We ran PBEsol on the (112̄0) surface of titanium molybdenum carbide (TiMoC) in P3m1, trigonal (4.5 Å thick film) and found that its surface energy is 3.25 J/m2.

When rock-salt AgCl(110) in Fm3̄m, cubic (9.6 Å thick film) is calculated with PW91 (remark: doubtful: it includes the strain energy of another functional's geometry), the surface energy is 0.27 J/m2.

We ran revPBE on the (100) surface of gallium aluminum arsenide (GaAl₂As₃) in I4̄m2, tetragonal (8.1 Å thick film) (remark: doubtful: it includes the strain energy of another functional's geometry) and found that its surface energy is 0.61 J/m2.

When the (010) surface of PtNi2 in P21/m (6.7 Å film) is calculated with MEAM (force field), the surface energy is 1.92 J/m2.